Calculated properties

According to harmonic transition-state theory on rev-vdW-DF2, the dissociation of adsorbed CH3CHCH2 into adsorbed CH3CCH2 and H on Mo(110) (remark: this method missed its lab check on barriers) has a log10 of the forward rate coefficient in s⁻¹ at 200 °C of 10.1, a log10 of the forward rate coefficient in s⁻¹ at 300 °C of 10.7, a log10 of the forward rate coefficient in s⁻¹ at 400 °C of 11.1, a log10 of the reverse rate constant in s⁻¹ at 300 °C, per site at unit coverages of 5.0 and a log10 of the reaction probability per gas-surface collision at 300 °C of 0.0. According to harmonic transition-state theory on rev-vdW-DF2, the dissociation of adsorbed CH4 into adsorbed CH3 and H on Ru(0001) (remark: this method missed its lab check on barriers) has a log10 of the forward rate coefficient in s⁻¹ at 200 °C of 5.7, a log10 of the forward rate coefficient in s⁻¹ at 300 °C of 6.7, a log10 of the forward rate coefficient in s⁻¹ at 400 °C of 7.3, a log10 of the reverse rate constant in s⁻¹ at 300 °C, per site at unit coverages of 4.1 and a log10 of the reaction probability per gas-surface collision at 300 °C of -4.7. According to harmonic transition-state theory on optB88-vdW//rev-vdW-DF2, the dissociation of adsorbed HCOOH into adsorbed CHOH and O on Rh(211) (remark: the same calculation in rev-vdW-DF2 missed its lab check on barriers) has a log10 of the forward rate coefficient in s⁻¹ at 200 °C of 2.4, a log10 of the forward rate coefficient in s⁻¹ at 300 °C of 4.0, a log10 of the forward rate coefficient in s⁻¹ at 400 °C of 5.2, a log10 of the reverse rate constant in s⁻¹ at 300 °C, per site at unit coverages of 3.5 and a log10 of the reaction probability per gas-surface collision at 300 °C of -3.4. According to harmonic transition-state theory on rev-vdW-DF2, the dissociation of adsorbed CFC(O)O into adsorbed CC(O)O and F on Ir(111) (remark: this method missed its lab check on barriers) has a log10 of the forward rate coefficient in s⁻¹ at 200 °C of 7.4, a log10 of the forward rate coefficient in s⁻¹ at 300 °C of 8.4, a log10 of the forward rate coefficient in s⁻¹ at 400 °C of 9.1 and a log10 of the reverse rate constant in s⁻¹ at 300 °C, per site at unit coverages of 7.4. At the harmonic transition-state theory on r2SCAN+rVV10//rev-vdW-DF2 level, the dissociation of adsorbed SiH2Cl2 into adsorbed SiHCl2 and H on W(110) (remark: the same calculation in rev-vdW-DF2 missed its lab check on barriers; it probably has a faster way to split) shows a log10 of the forward rate coefficient in s⁻¹ at 200 °C of 12.9, a log10 of the forward rate coefficient in s⁻¹ at 300 °C of 12.9, a log10 of the forward rate coefficient in s⁻¹ at 400 °C of 13.0, a log10 of the reverse rate constant in s⁻¹ at 300 °C, per site at unit coverages of 10.7 and a log10 of the reaction probability per gas-surface collision at 300 °C of 0.0.